Calculated properties

Q: What does HSE12 give for the (001) surface of AgPbAsS3 in P21/c (7.2 Å film)?
A: The valence band maximum below the vacuum level is 5.74 eV.

Q: What does optB88-vdW give for Sb substituting for Te (site 3 of 3) in a sheet of HfZr2Se3Te3 (1 in 9) (remark: doubtful)?
A: The work function is 5.32 eV.

Q: What does r2SCAN+D3(BJ)-ATM give for the (100) surface of SrScPd2Al in I-4m2 (4.3 Å film)?
A: The N(E) within ~0.2 eV of E_F is 0.840 states/eV per atom.

Q: What does DFT-HSE06 give for a neutral Ga-on-In antisite (site 1 of 2) in GaIn4Te3Se2 in C2/m (30-atom cell, from the pure elements) (remark: doubtful: it includes the strain energy of another functional's geometry)?
A: The ΔE_f is 0.19 eV.

Q: What does DFT-HSE06 give for the (11-20) surface of Mn2AuN in R-3m (7.2 Å film) (remark: doubtful: it includes the strain energy of another functional's geometry)?
A: The surface energy is 1.09 J m-2.

Task: estimate the DFT-r2SCAN result for Al2Ga2InBAs6 in Cm.
Answer: average volume per atom 22.1 A^3/atom

Q: What does DFT-PBEsol give for the (010) surface of SrLa7 in Immm (11.4 Å film)?
A: The surface energy is 0.80 J m-2.

Task: estimate the BEEF-vdW result for the (100) surface of CaAg2GeS4 in I222 (16.9 Å film).
Answer: valence band maximum below the vacuum level 5.50 eV

Q: What does HSE06+D3(BJ) give for 2H-tantalum disulfide in P6_3/mmc?
A: The N(E) within ~0.4 eV of E_F is 0.526 states/eV per atom.

Q: What does HISS give for a neutral vacant Te site (next to 3 Pb) in a sheet of ZnPbTe2 (36-atom cell) (remark: doubtful)?
A: The valence band maximum below the vacuum level is 5.48 eV.

Q: What does MS0 give for the (100) surface of CdSbP in C2 (6.6 Å film)?
A: The valence band maximum below the vacuum level is 4.45 eV.

Task: estimate the DFT (LDA) result for the (110) surface of rock-salt scandium monoselenide (9.5 Å film).
Answer: calculated energy band gap 0.00 eV

Task: estimate the DFT-HSE06 result for Yb4Ni8Sn3Pb in P4/mmm.
Answer: calculated energy band gap 0.00 eV

Q: What does r2SCAN+rVV10 give for Pt2SnS6 in C2/m (remark: doubtful: it includes the strain energy of another functional's geometry)?
A: The formation energy from the elements is -0.56 eV per atom.

Task: estimate the DFT-r2SCAN result for a Li substitutional on Mg (4-fold site) in magnesium boron nitride in P4/mmm (1 in 24) (remark: doubtful).
Answer: net spin magnetisation per cell 0.115 Bohr magnetons and maximum local spin moment 0.017 Bohr magnetons

Task: estimate the DFT-PBEsol result for the (110) surface of ZnCoMn2 in F-43m (4.0 Å film).
Answer: magnetization M 2.17 μB per atom

Q: What does BEEF-vdW give for the (110) surface of AgPd2Ca3 in P4/mmm (7.5 Å film) (remark: doubtful)?
A: The N(E) within ~0.2 eV of E_F is 0.366 states/eV per atom.

Q: What does rMS-RPBEl give for RuCu5 in C2/m (remark: doubtful: it includes the strain energy of another functional's geometry)?
A: The formation energy from the elements is 0.14 eV per atom.

Task: estimate the DFT-PBEsol result for the (100) surface of copper(II) tantalate in P-1 (7.3 Å film) (remark: not the ground state).
Answer: surface energy 0.78 J m-2

Task: estimate the DFT-PBEsol result for a Cd substitutional on Re in ReSTe in F-43m (1 in 16) (remark: doubtful).
Answer: ΔE_sub 2.20 eV

Task: estimate the BLYP result for BiAuAs in P2_13.
Answer: N(E) within ~0.4 eV of E_F 0.442 states/eV per atom

Task: estimate the DFT-r2SCAN result for Zn substituting for Al in YAlGe in I4/mmm (1 in 10).
Answer: N(E) within ~0.4 eV of E_F 0.374 states/eV per atom

Task: estimate the optPBE-vdW result for W5Nb2Ta3 in P2/m (remark: doubtful).
Answer: N(E) within ~0.2 eV of E_F 0.661 states/eV per atom

Task: estimate the r2SCAN+SOC result for In3Sc2La in P4/mmm.
Answer: formation energy from the elements -0.57 eV per atom